DFT results

When AuRhPt2Ba2B4 (C222) is calculated with GGA-PBEsol, the density of electronic states g(E) within roughly 0.2 eV on either side of the Fermi level is 0.332 states/eV per atom, the G_VRH is 47.69 GPa, the Hill-averaged Young's modulus is 121.5 GPa, the Hill-averaged Poisson ratio is 0.274, the speed of sound (longitudinal, polycrystalline) is 3.990 km s⁻¹ and the polycrystalline shear wave velocity is 2.226 km s⁻¹.

We ran GGA-PBEsol on CoTiSi (P-62m) and found that its formation energy is -0.86 eV per atom.

When BiInS4 (P2/c) is calculated with HISS, the calculated lowest direct bandgap is 0.912 eV and the orientationally averaged effective hole mass (harmonic average) is 0.241 mₑ.

When GaBr2I (P63/mmc) (-1.5% biaxial strain in the (11-20) plane) is calculated with PET-OMat-S (machine-learned potential), the average volume per atom is 42.7 Å³/atom.

We ran WC on InSrBaAsO6 (F-43m) and found that its calculated band gap is 0.26 eV.

We ran PET-MAD-S 1.6 (machine-learned potential) on HfMgF6 (R-3) (remark: without LO-TO splitting) and found that its highest Γ-point phonon frequency is 649 cm^-1.

When Al3BP3As (Pmm2) is calculated with GGA-PBEsol (remark: without LO-TO splitting), the highest Γ-point phonon frequency is 641 cm^-1.

When W2ZrTiN4 (P3m1) is calculated with HSE, the density of electronic states g(E) within roughly 0.2 eV on either side of the Fermi level is 0.389 states/eV per atom.

We ran GGA-PBEsol on Lu2S3 (Fddd) and found that its average volume per atom is 23.2 Å³/atom.

We ran r²SCAN on Zn4RbP2As (P4/mmm) and found that its electron band mass is 0.22 mₑ.

We ran vdW-DF3-opt2 on Ca2HfZrSbP3 (Pm) (+1% biaxial strain in the (001) plane, other dimensions held) and found that its density of electronic states g(E) within roughly 0.2 eV on either side of the Fermi level is 0.178 states/eV per atom.

When Ca2SnGeP4 (I-4) is calculated with HSE (remark: without LO-TO splitting), the highest Γ-point phonon frequency is 390 cm^-1.